Ge(100)-(2×1), with one OH and one H on each dimer, and every OH on the same side of the row, surface Ge atom (bonded to H and 2 Ge, and to O of the adsorbate; 1.6 Å below the adsorbate-free surface's top heavy atom) beside reacted O3 (split into O (on Ge) and O2 (on Ge)), coverage 0.78 per nm²
functional: r2SCAN on r2SCAN+rVV10 geometries
remark: other products may be lower
Ge Bader charge (ground state): 0.89 e
Bader charge on Ge in the core-hole state, including the charge of the hole: 0.74 e